DFT results

formula & case & theory & lowest optical phonon at the zone centre (negative if imaginary) [cm⁻¹] \\
\hline
c-N₄Zr₃ & (001) in-plane biaxial strain of -2% & PBEsol & 150.5 \\